First-principles data

crystal & space group & case & functional & remark & result \\
\hline
elementary step Al(CH₂CHCH₂)(C₂H₅)₂* + * → Al(C₂H₅)₂* + CH₂CHCH₂* on Al-terminated Ni₂Al₃(101̄1) & - & - & harmonic transition-state theory on RPBE//rev-vdW-DF2 & - & log10 k_fwd (s⁻¹) at 200 °C 12.9; log10 k_fwd (s⁻¹) at 300 °C 12.9; log10 k_fwd (s⁻¹) at 400 °C 12.9; log10(k_rev/s⁻¹) at 300 °C, per site at unit coverages 7.6; log10 of the reactive sticking probability at 300 °C 0.0 \\
reaction Ru(CH3)Cp(CO)2* → RuCp(CO)2* + CH3* on Ru(0001) precovered with 6.3 CH3 per nm² & - & surface cell area 1.59 nm² & RPBE//rev-vdW-DF2 & the layer rearranges into a higher form than its reference, and a lower one may exist; the search may have missed a lower arrangement of the layer; any barrier to entering the layer is left out & TS energy vs. gas-phase reactant 2.58 eV \\
amorphous In-Ga-O with In:Ga = 2:1 & - & O atom (bonded to 2 In and 2 Ga; 3.15 Å from the defect) at an O vacancy holding one H (charge +1; as H on metal; the missing O was bonded to 4 In; nearest metals In at 2.1 Å, In at 2.1 Å, In at 2.4 Å, In at 2.5 Å and Ga at 3.4 Å) & LAK on r2SCAN geometries & such values missed their lab check; a learned potential made the glass & electric quadrupole coupling constant C_Q of the O-17 nucleus 1.99 MHz \\
Sb-site-doped GaSb (F-43m) with 2.7×10²⁰ Te atoms per cm³ (1.56% of that sublattice) & - & periodically arranged neutral impurities, cell dimensions from r2SCAN+rVV10 for the undoped crystal, no spin-orbit interaction & TASK on r2SCAN geometries & the same calculation in HSE06 missed its lab check; the sampled k-points may miss some valleys & Fermi level position above the VBM 1.322 eV; shift of the absorption edge to higher energy 0.450 eV; optical effective mass of the conduction electrons 0.164 mₑ; unscreened free-carrier plasma energy 1.52 eV \\
cubic scandia & Ia3̄, No. 206 & diffusion of O-site F via O vacancies, path: the lowest for long-range travel, charge +1 & r²SCAN & a rival form or path lies close; not checked against measurements & diffusion barrier at -1.5% volume change under isotropic (hydrostatic) strain 2.145 eV; diffusion barrier at +1.5% volume change under isotropic (hydrostatic) strain 2.067 eV; Em at -2% biaxial (001) in-plane strain, most favourable orientation 1.957 eV; Em at +2% biaxial (001) in-plane strain, most favourable orientation 1.900 eV; diffusion barrier for the most favourable orientation under uniaxial [110] loading, strain -1% 2.075 eV; diffusion barrier for the most favourable orientation under uniaxial [110] loading, strain +1% 2.069 eV \\
Zn4SeS3 & P-43m & interstitial P, an ordered alloy, with the pure elements as reservoirs & rev-vdW-DF2 with HSE06 band edges & a lower state may be missing; not checked against measurements & defect formation energy with EF halfway between the VBM and CBM 3.35 eV; ground-state defect charge for EF − EV = Eg/2 0.00 e \\
a-In–Ga–Zn–O with cation ratio In:Ga:Zn = 2:3:1 & - & O atom (bonded to 1 In, 1 Ga and 1 Zn; 2.84 Å from the defect) at interstitial H (charge -1; as H on metal; nearest metals In at 1.7 Å, Zn at 2.7 Å, Zn at 2.9 Å, Ga at 3.3 Å and Ga at 3.8 Å) & r²SCAN & not checked against measurements; a learned potential made the glass; usually not the lowest form at this charge; includes a lasting rearrangement of the glass; without the cell's charged background, about 0.2 eV higher per unit of positive charge; with the core hole its sign may differ & initial-state contribution to the O 1s binding energy shift from the average over O atoms in the defect-free film -0.69 eV; initial-state O 1s core-level shift (CLS) from the same atom's binding energy in the pristine structure -0.38 eV \\
gaseous MoCpCl(CO)2 & - & name: dicarbonylchloro(cyclopentadienyl)molybdenum & G0W0@ωB97X-D3(BJ)//ωB97X-D3(BJ) & not checked against measurements; a ground state's spin is unsure & binding energy of occupied level 13, counted from the highest, with levels of like energy grouped 15.4 eV; binding energy of occupied level 14, counted from the highest, with levels of like energy grouped 16.0 eV; binding energy of occupied level 15, counted from the highest, with levels of like energy grouped 18.2 eV; binding energy of occupied level 16, counted from the highest, with levels of like energy grouped 18.5 eV; binding energy of occupied level 17, counted from the highest, with levels of like energy grouped 18.8 eV; binding energy of occupied level 18, counted from the highest, with levels of like energy grouped 19.0 eV \\